Q: What does r²SCAN give for an In atom (bonded to 5 O; 3.26 Å from the defect) at interstitial H (charge -1; as a hydroxyl; nearest metals Zn at 2.4 Å, Ga at 2.4 Å, In at 2.6 Å, In at 2.8 Å and Zn at 3.0 Å) in amorphous In-Ga-Zn oxide (In:Ga:Zn = 2:1:3) (remark: such values missed their lab check, which had only other elements; a learned potential made the glass; metals trap two of the electrons, and in HSE06 such forms are almost never as stable as charge +1)?
A: The quadrupole coupling C_Q of ¹¹⁵In is 309 MHz and the field-gradient asymmetry η is 0.67.

Q: What does r²SCAN give for a two-Si-coordinated N dangling bond with extra H near the interface of Si₃N₄ and the polar faces of Al₀.₂₅Ga₀.₇₅N (3.4 Å into the amorphous Si3N4 from interface 2, the N face, (000-1), of Al0.25Ga0.75N against Si3N4) (remark: one site in one model; a lower structure may be missing; not checked against measurements)?
A: The binding energy (positive if bound) relative to a free H atom (Fermi level at mid-gap of Al0.25Ga0.75N) is 4.26 eV and the binding energy (positive if bound) relative to a free H atom (Fermi level at the CBM of Al0.25Ga0.75N) is 2.88 eV.